DFT results

WC gives hcp Cd in P63/mmc a DOS within ~0.2 eV of EF of 0.234 states/eV per atom and a mean magnitude of the group velocity on the Fermi surface of 13.35 10⁵ m/s. DFT-PBEsol predicts that WTiN in R3m (on the lattice of WMoN) has a DOS within ~0.2 eV of EF of 0.723 states/eV per atom, a mean magnitude of the group velocity on the Fermi surface of 3.276 10⁵ m/s, a direction-averaged Drude plasma frequency of 4.509 eV, an in-plane Drude plasma frequency of 4.287 eV, an intraband plasma energy for polarisation parallel to the c axis of 4.922 eV and a direction-averaged resistivity scaling figure of merit (ρ0λ) of 8.965 10⁻¹⁶ Ω m². DFT (r2SCAN) gives rock salt niobium monocarbide in Fm3̄m, #225 a DOS within ~0.2 eV of EF of 0.354 states/eV per atom, a mean magnitude of the group velocity on the Fermi surface of 8.445 10⁵ m/s, a direction-averaged Drude plasma frequency of 7.652 eV and a direction-averaged resistivity scaling figure of merit (ρ0λ) of 7.196 10⁻¹⁶ Ω m². DFT-PBEsol predicts that alpha-gallium (+3.6% shear strain between [010] and [001]) has a DOS within ~0.2 eV of EF of 0.217 states/eV per atom, a mean magnitude of the group velocity on the Fermi surface of 7.822 10⁵ m/s, a direction-averaged Drude plasma frequency of 6.139 eV, a direction-averaged resistivity scaling figure of merit (ρ0λ) of 16.03 10⁻¹⁶ Ω m², an elastic strain energy of 3.127 meV/atom and a shear stress τ of 1.423 GPa. WC predicts that NaCl-type tin arsenide has a DOS within ~0.2 eV of EF of 0.320 states/eV per atom and a mean magnitude of the group velocity on the Fermi surface of 14.82 10⁵ m/s. WC gives YN in Fm-3m (on the lattice of ScN) (remark: doubtful) a DOS within ~0.2 eV of EF of 0.048 states/eV per atom. DFT (r2SCAN) gives TaVC2 in P-6m2 (on the lattice of TaNbC2) a DOS within ~0.2 eV of EF of 0.620 states/eV per atom, a mean magnitude of the group velocity on the Fermi surface of 4.095 10⁵ m/s, a direction-averaged Drude plasma frequency of 4.934 eV, an in-plane Drude plasma frequency of 4.219 eV, an intraband plasma energy for polarisation parallel to the c axis of 6.117 eV and a direction-averaged resistivity scaling figure of merit (ρ0λ) of 9.258 10⁻¹⁶ Ω m². DFT-PBE predicts that C16 Zr₂Ni in I4/mcm, #140 (on the lattice of Zr2Si) has a DOS within ~0.2 eV of EF of 1.183 states/eV per atom. SCAN predicts that face-centered cubic gold has a DOS within ~0.2 eV of EF of 0.274 states/eV per atom and a mean magnitude of the group velocity on the Fermi surface of 13.89 10⁵ m/s. DFT-PBE gives L11 PtCu in R-3m (+4.5% uniaxial strain along [0001], other dimensions held) (remark: doubtful) a DOS within ~0.2 eV of EF of 0.439 states/eV per atom and a uniaxial stress (tension positive) of 11.74 GPa. r2SCAN+D3(BJ) gives TaRuCN in P3m1, #156 a DOS within ~0.2 eV of EF of 0.323 states/eV per atom, a mean magnitude of the group velocity on the Fermi surface of 6.301 10⁵ m/s, a direction-averaged Drude plasma frequency of 5.688 eV, an in-plane Drude plasma frequency of 4.677 eV, an intraband plasma energy for polarisation parallel to the c axis of 7.302 eV and a direction-averaged resistivity scaling figure of merit (ρ0λ) of 11.43 10⁻¹⁶ Ω m². DFT-PBE predicts that L12 YIn₃ (remark: doubtful) has a DOS within ~0.2 eV of EF of 0.465 states/eV per atom.